Simulation summary

rhombohedral PbSnO3 (R3c) / PBEsol / elastic constant C44 63.60 GPa / Poisson's ratio (Hill average) 0.294 / longitudinal speed of sound in a polycrystal 4.849 km/s / transverse speed of sound in a polycrystal 2.619 km/s / elastic Debye temperature 364.1 K
monoclinic Cs2CaCd2O4 (C2/m), neutral Ca on the Cd site, 27-atom supercell / LAK / calculated widest gap near the Fermi level 1.957 eV / calculated gap between filled and empty levels 1.957 eV
ZrSnS4 (Pmc21), sheet, 1 layer / rVV10 / electron affinity 6.47 eV
Rh3P2 (C222) / r2SCAN+D3(BJ) / density of states within about 0.4 eV of the Fermi level 0.488 states/eV per atom
tetragonal BaMgAg(100) slab (P4/nmm), 4.7-Å-thick slab / HSE12s / work function 2.26 eV
monoclinic ScBi3O6 (P21/c) / r2SCAN+rVV10 / electron effective mass 0.53 m_e
orthorhombic HfGeSi2O8(100) slab (Cmm2), 9.2-Å-thick slab / HSE06 / calculated smallest direct gap 2.943 eV
hexagonal MoRuGe(11-20) slab (P-6m2), 10.5-Å-thick slab / r2SCAN / surface energy 2.32 J/m2